According to r2SCAN+rVV10, GeTeS4 (P1) has a calculated density of 3.47 g cm⁻³, a signed distance to the hull of all other phases (positive above) of 49 meV per atom, an atomisation energy per atom of 3.30 eV atom⁻¹ and a DOS at the Fermi level of 0.06 per eV per atom.

According to HSE06, ScIrO4 (No. 14) has a calculated energy gap of 1.20 eV.

According to r2SCAN+rVV10, ZrTaV2Se6 (No. 4) (remark: the magnetic order is undecided) has a net magnetic moment μ of 0.29 μB per atom.

At the r2SCAN+DMFT at 600 K level, NaYV2O6 (No. 31) (double counting: following, bands: r2scan, kelvin: 600) shows a magnetic-ion share of the DMFT DOS at the gap edge where that share is smaller (0 if gapless or if a wide band sets the gap) of 0.00 %.